Formula, Symmetry, System, Method, Remark, Result
aluminum antimonide, F-43m, "Mg substituting for Al at the Al core of a 30° Shockley partial, Burgers vector 1/6⟨112⟩, line along ⟨110⟩, glide plane (111), core structure: glide set, with its core atoms paired along the line, one defect per 17.5 Å of line", HSE06 on r²SCAN geometries, not checked against measurements, "thermodynamically stable defect charge state at the core, midgap Fermi level -1 e; ground-state charge of the defect in bulk material away from the dislocation, E_F at the middle of the band gap -1 e"
wurtzite GaN, P63mc, "S on N's site next to a vacancy of Ga, charge -1, spin 1/2, about C1 symmetry, nucleus: Ga with 4 N at 1.94 to 1.95 Å, 4.73 Å from the atom with the most spin", HSE06, the isotropic part lacks core polarization, ⁶⁹Ga principal hyperfine coupling constant (smallest in magnitude) 3.59 MHz; intermediate-magnitude principal value of the ⁶⁹Ga hyperfine tensor 3.73 MHz; largest-magnitude principal value of the ⁶⁹Ga hyperfine tensor 9.61 MHz